rhombohedral CuK₅Sb₂ in R3̄m, silver replacing copper (AgCu), 1 out of 4; DFT-HSE06 (remark: doubtful: it includes the strain energy of another functional's geometry); substitution energy E_sub: -0.2 eV
rhombohedral Co₂CuSc₄ in R3̄m; PET-OMat-S (machine-learned potential); formation energy: -0.2 eV/atom
orthorhombic BiCsRbTl(010) slab in Imm2, thickness t = 9.4 Å; DFT-PBEsol; calculated electronic band gap: 0.0 eV
Ti4Ir4SiGe3 in Pm; SevenNet-l3i5 (machine-learned potential); mixing energy relative to TiIrSi and TiIrGe in the Pnma structure: -1.893 meV/atom
rhombohedral AuCNb₂ in R3̄m, neutral niobium interstitial (Nbᵢ), 28 atoms/cell; DFT-r2SCAN; electronic DOS in a window of about ±0.4 eV centered on the Fermi energy: 0.480 states/eV per atom
rhombohedral Cl₆Li₂Os in R3̄; rVV10; mean atomic volume: 21 Å^3/atom
rhombohedral Mg₃MoO₆ in R3̄, neutral hydrogen at an interstitial site (Hᵢ), 40 atoms/cell; DD-RSH-CAM; calculated gap between the highest occupied and lowest unoccupied levels: 3.049 eV; total spin magnetic moment of the cell: 1 μB; largest on-site spin moment: 0.859 μB
monoclinic Ba₅S₆Sn in C2/m; PET-OMat-S (machine-learned potential); B_0: 41 GPa
BaRh2B2 in I4/mmm, (101) surface, 7.3 Å film; MACE-MPA-0 (machine-learned potential); surface energy: 1.2 J/m2
monoclinic Ag₂Al₄Cu₃Ti(010) slab in Cm, thickness t = 8.3 Å; WC (remark: doubtful: it includes the strain energy of another functional's geometry); surface energy: 1.3 J/m2
monoclinic silver antimony sulfide(001) slab in P2/c, thickness t = 10.8 Å; DFT (LDA); electron affinity: 4.3 eV
Sc4CNO2 in I4/mmm, neutral O vacancy, 40-atom cell, from the pure elements; DFT-PBEsol; ΔE_f: 6.7 eV
tetragonal CCoCuLa₂ in P4/mmm, silver replacing copper (AgCu), 1 out of 6; WC (remark: doubtful: it includes the strain energy of another functional's geometry); substitution energy E_sub: -0.5 eV
cubic AgCo₄Ta in F4̄3m, neutral oxygen at an interstitial site (Oᵢ), 24 atoms/cell; optB86b-vdW; electronic DOS in a window of about ±0.4 eV centered on the Fermi energy: 1.276 states/eV per atom; spin polarisation of the electronic states near the Fermi level: -37.95 %; total spin magnetic moment of the cell: 10.66 μB; largest on-site spin moment: 0.925 μB
AlB2-type chromium diboride(101̄1) slab, thickness t = 7.7 Å; DFT-r2SCAN (remark: doubtful: it includes the strain energy of another functional's geometry); surface energy: 1.9 J/m2
Sb₃Se₄, neutral selenium vacancy (VSe) (6-fold site) in a sheet, 28 atoms/cell; DFT-r2SCAN (remark: doubtful: the average over energy may be far from the value at the Fermi level itself, and can even change the other way); electronic DOS in a window of about ±0.4 eV centered on the Fermi energy: 0.190 states/eV per atom